{"compound": "alpha-SrSiO3", "space_group": "C2/c", "system": "Cu substituting for Si (site 2 of 2), 1 in 6", "method": "DFT-PBEsol", "total magnetization of the cell [μ_B]": 3, "maximum site-projected spin moment [μ_B]": 0.982}
{"compound": "LiNbO3-type zinc metagermanate", "space_group": "R3c", "system": "Mn_Zn, 1 in 8", "method": "DFT-PBEsol", "remark": "doubtful: the k-mesh, or the interpolation on it, may be too coarse", "total magnetization of the cell [μ_B]": 4.926}
{"compound": "Al5P3AsSb", "space_group": "R3m", "system": "O substituting for P (site 2 of 3), 1 in 12", "method": "DFT-HSE06", "remark": "doubtful", "total magnetization of the cell [μ_B]": 0.500, "maximum site-projected spin moment [μ_B]": 0.088}
{"compound": "Hf2Co12Si7", "space_group": "P-6", "system": "neutral Co vacancy (11-fold site), 42-atom cell", "method": "optPBE-vdW", "remark": "doubtful: the moment doesn't fit the electron count, so bands are partly filled on this k-mesh", "total magnetization of the cell [μ_B]": 1.601, "maximum site-projected spin moment [μ_B]": 0.243}
{"compound": "Cd₄OF₆", "space_group": "P4₂/nmc", "system": "S_F (site 1 of 2), 1 in 24", "method": "DFT-PBEsol", "total magnetization of the cell [μ_B]": 1, "maximum site-projected spin moment [μ_B]": 0.421}
{"compound": "Sr₂SiCN₄", "space_group": "C2/m", "system": "Sb_Si, 1 in 4", "method": "DFT-PBEsol", "total magnetization of the cell [μ_B]": 0.999, "maximum site-projected spin moment [μ_B]": 0.178}
{"compound": "Al₆P₄AsSb", "space_group": "Pm", "system": "V_As×, 48-atom cell", "method": "DFT (LDA)", "remark": "doubtful: the moment doesn't fit the electron count, so bands are partly filled on this k-mesh", "total magnetization of the cell [μ_B]": 0.695, "maximum site-projected spin moment [μ_B]": 0.071}
{"compound": "InAl3N4", "space_group": "P21", "system": "Si substituting for N (site 1 of 4), 1 in 16", "method": "DFT (LDA)", "total magnetization of the cell [μ_B]": 1, "maximum site-projected spin moment [μ_B]": 0.440}
{"compound": "Na₂MnSnSe₄", "space_group": "I4̄", "system": "Ga_Sn, 1 in 4", "method": "MS1", "remark": "doubtful: the moment doesn't fit the electron count, so bands are partly filled on this k-mesh", "total magnetization of the cell [μ_B]": 0.586, "maximum site-projected spin moment [μ_B]": 4.249}
{"compound": "In₂Ga₅As₆Sb", "space_group": "R3m", "system": "Ga_As× (site 4 of 6), 42-atom cell", "method": "DFT-r2SCAN", "remark": "doubtful: the moment doesn't fit the electron count, so bands are partly filled on this k-mesh", "total magnetization of the cell [μ_B]": 0.649, "maximum site-projected spin moment [μ_B]": 0.083}
{"compound": "wurtzite ZnSe", "space_group": "P63mc", "system": "Zr substituting for Zn, 1 in 24", "method": "r2SCAN+D3(BJ)-ATM", "remark": "doubtful: the moment doesn't fit the electron count, so bands are partly filled on this k-mesh", "total magnetization of the cell [μ_B]": 1.794, "maximum site-projected spin moment [μ_B]": 1.006}
{"compound": "Ba₅B₄O₁₀F₂", "space_group": "C2/c", "system": "Si_B (site 2 of 2), 1 in 8", "method": "r2SCAN+D3(BJ)-ATM", "total magnetization of the cell [μ_B]": 1, "maximum site-projected spin moment [μ_B]": 0.089}
{"compound": "hexagonal potassium lithium sulphate", "system": "P_O (2-fold site), 1 in 24", "method": "DFT-PBEsol", "total magnetization of the cell [μ_B]": 1, "maximum site-projected spin moment [μ_B]": 0.346}
{"compound": "BaTiAs₂O₈", "space_group": "P3̄", "system": "N_O (4-fold site), 1 in 24", "method": "MN15-L", "total magnetization of the cell [μ_B]": 1, "maximum site-projected spin moment [μ_B]": 0.638}
{"compound": "Na₃TeH", "space_group": "P6₃/mmc", "system": "P_Te, 1 in 6", "method": "PBEsol+D3(BJ)", "total magnetization of the cell [μ_B]": 1, "maximum site-projected spin moment [μ_B]": 0.625}
{"compound": "In₂SSe₂", "space_group": "I4₁md", "system": "Ti_In, 1 in 12", "method": "DFT-PBEsol", "total magnetization of the cell [μ_B]": 0.928, "maximum site-projected spin moment [μ_B]": 0.497}